Simulation summary

Formula & Symmetry & Theory & ΔEf [eV/atom] \\
\hline
Pt2Al3O6H & P-3m1 & r²SCAN+D4 & -2.3 \\